Calculated properties

Al(acac)(CH3)2/Ni(111) adsorption complex, acac: acetylacetonate | optB88-vdW//rev-vdW-DF2 (remark: the same calculation in rev-vdW-DF2 missed its lab check; some starts fell apart, so it may be short-lived) | chemisorption or physisorption energy (negative if bound) -1.36 eV | E_f (vs. Al(s), CH4(g), H2O(g), H2(g)) 2.95 eV
e + GaBr3(THF) → GaBr2(THF) + Br⁻ (dissociative attachment, gas phase), thf: tetrahydrofuran | PBE0-D3(BJ)//ωB97X-D3(BJ) (remark: not checked against measurements) | thermodynamic threshold (T = 0 K) 0.52 eV
CH3CHI adsorbate on Cu(111) | rev-vdW-DF2 | Bader charge on the adsorbate (net) -0.20 e | adsorbate-induced work function change, one adsorbate per 0.9 nm² -0.68 eV | upper end of the adsorbate's harmonic vibrational spectrum 2987 cm-1
gas-phase reaction Ti(NH2)2(NMe2)2 → Ti(NH2)(NMe2)2 + NH2 | ωB97M-V//PBE0-D3(BJ) (remark: not checked against measurements) | bond dissociation enthalpy, ΔH_298 358.6 kJ/mol | G(products) − G(reactants) at 298 K and 1 bar 309 kJ/mol | G(products) − G(reactants) at 500 K and 1 bar 277 kJ/mol | G(products) − G(reactants) at 700 K and 1 bar 245 kJ/mol